{"formula": "Y6InSe5", "sg": "C2/m", "xc": "r2SCAN+rVV10", "nearest neighbours (Y–Se) [Å]": 2.89, "nearest neighbours (Y–In) [Å]": 2.93}
{"formula": "NbRhPtZn", "sg": "I-4m2", "xc": "r2SCAN meta-GGA", "states at the Fermi level per eV per atom of its element (Nb 4d)": 0.79, "states at the Fermi level per eV per atom of its element (Rh 4d)": 0.27, "states at the Fermi level per eV per atom of its element (Pt 5d)": 0.17, "states at the Fermi level per eV per atom of its element (Zn 3d)": 0.007}
{"formula": "C12H8N4O", "sg": "Fdd2", "xc": "r2SCAN+rVV10", "electrons per atom (filled shells, C 2p)": 2.8, "band centre from the valence band top (filled shells, C 2p) [eV]": -4.55, "electrons per atom (filled shells, H 1s)": 0.7, "band centre from the valence band top (filled shells, H 1s) [eV]": -5.30, "electrons per atom (filled shells, O 2p)": 3.8, "band centre from the valence band top (filled shells, O 2p) [eV]": -5.37}
{"formula": "ErReB4", "sg": "Pbam", "xc": "r2SCAN meta-GGA", "unscreened plasma energy of free electrons [eV]": 2.63, "least unscreened plasma energy over polarisations [eV]": 2.07, "lowest plasmon [eV]": 22.21, "sunlight absorbed by an opaque piece [%]": 53, "daylight through a 10 nm film [%]": 28, "width of hyperbolic range [eV]": 0.00}
{"formula": "Tl2SrSe2", "sg": "R-3m", "xc": "r2SCAN meta-GGA", "r2SCAN gap without the coupling [eV]": 1.63}
{"formula": "Ca3NiSn4", "sg": "Pmmn", "xc": "r2SCAN meta-GGA", "mean interband ε2 from 800 to 2500 nm": 33}
{"formula": "TmAgP2Se6", "sg": "P-31c", "xc": "r2SCAN+rVV10", "volume [Å³/atom]": 25.1}
{"formula": "Ba3Pd2ThO9", "sg": "P-3m1", "xc": "r2SCAN meta-GGA", "electron mass (in the ab plane) [m_e]": 0.35, "electron mass (along c) [m_e]": 0.41}
{"formula": "MgRhCuAu", "sg": "Pmmm", "xc": "r2SCAN meta-GGA", "theoretical band gap [eV]": 0.00}
{"formula": "NiMn2O6", "sg": "C2/m", "xc": "r2SCAN+U+rVV10", "elastic constant (C11) [GPa]": 373, "elastic constant (C12) [GPa]": 74.6, "elastic constant (C13) [GPa]": 21.9, "elastic constant (C22) [GPa]": 373, "elastic constant (C23) [GPa]": 21.7, "elastic constant (C33) [GPa]": 47.5}
{"formula": "TiPd3Be2", "sg": "P4/mmm", "xc": "r2SCAN meta-GGA", "field gradient Vzz (Ti) [×10²¹ V/m²]": -0.57, "field gradient's asymmetry (Ti)": 0.00, "quadrupole coupling size (Ti) [MHz]": 3.42, "highest NQR line (Ti) [MHz]": 0.734, "field gradient Vzz (Be) [×10²¹ V/m²]": -0.01}
{"formula": "CsNpSn2Br8", "sg": "P-1", "xc": "r2SCAN+rVV10", "energy of formation [eV/atom]": -1.35}
{"formula": "CsNpBr6", "sg": "C2/c", "xc": "r2SCAN+rVV10", "electron density of states mass [m_e]": 2.3, "effective density of conduction states at 300 K [per cm³]": 8.8e+19, "distance to the next conduction band of its spin [eV]": 0.01, "distance to the conduction bottom of the other spin [eV]": 0.97, "hole mass [m_e]": 9.8, "hole density of states mass [m_e]": 4.7}
{"formula": "Ti3WIr2", "sg": "P4/mmm", "xc": "r2SCAN meta-GGA", "field gradient Vzz (W) [×10²¹ V/m²]": 28.1, "field gradient's asymmetry (W)": 0.00}
{"formula": "Zr2RuPdSb2", "sg": "I-42d", "xc": "r2SCAN meta-GGA", "electrons per atom (filled shells, Zr 4d)": 3.0, "band centre from the valence band top (filled shells, Zr 4d) [eV]": -2.00, "electrons per atom (filled shells, Ru 4d)": 7.5, "band centre from the valence band top (filled shells, Ru 4d) [eV]": -1.90, "electrons per atom (filled shells, Pd 4d)": 9.2, "band centre from the valence band top (filled shells, Pd 4d) [eV]": -3.94}
{"formula": "Sc2NbZn", "sg": "P4/mmm", "xc": "r2SCAN meta-GGA", "elastic constant (C11) [GPa]": 145, "elastic constant (C12) [GPa]": 48.7, "elastic constant (C13) [GPa]": 76.3, "elastic constant (C33) [GPa]": 126, "elastic constant (C44) [GPa]": 70.4, "elastic constant (C66) [GPa]": 37.5}
{"formula": "VCoNi2", "sg": "I-4m2", "xc": "r2SCAN meta-GGA", "interband ε2 (3 eV)": 22, "interband ε2 (5 eV)": 6.8}
{"formula": "C12H16O3", "sg": "P-1", "xc": "r2SCAN+SOC", "valence spin splitting [meV]": 0.00, "valence spin splitting coefficient α [eV Å]": 0.00, "conduction spin splitting [meV]": 0.00, "conduction spin splitting coefficient α [eV Å]": 0.00}
{"formula": "BaMgP2O7", "sg": "P21/c", "xc": "r2SCAN meta-GGA", "gap slope with pressure [meV/GPa]": 75.7, "theoretical gap slope with log volume [eV]": -4.48, "theoretical least direct gap slope with log volume [eV]": -4.48, "hydrostatic bulk modulus [GPa]": 59.1}
{"formula": "CrPd3Au2", "sg": "Cmmm", "xc": "r2SCAN meta-GGA", "theoretical band gap with spin-orbit coupling [eV]": 0.00}
{"formula": "HfTiIr2Sb2", "sg": "Pm", "xc": "r2SCAN meta-GGA", "volume [Å³/atom]": 20.1}
{"formula": "C14H12Cl4Sn", "sg": "C2/c", "xc": "r2SCAN+rVV10 shifted to the HSE06 gap", "onset of direct absorption at 1 per μm [eV]": 4.04, "theoretical onset above band gap [eV]": 0.32, "onset of direct absorption at 10 per μm [eV]": 4.05, "direct absorption at 589 nm [per μm]": 0.00, "efficiency of an ideal solar cell 0.5 μm thick by direct absorption [%]": 0.0}
{"formula": "Pt2IrTe6", "sg": "C2/m", "case": "193Ir Mössbauer parameters", "xc": "r2SCAN+rVV10", "isomer shift against Ir metal (Ir) [mm/s]": -0.45}
{"formula": "HfMn4B2", "sg": "Cmmm", "xc": "r2SCAN meta-GGA", "volume [Å³/atom]": 11.4}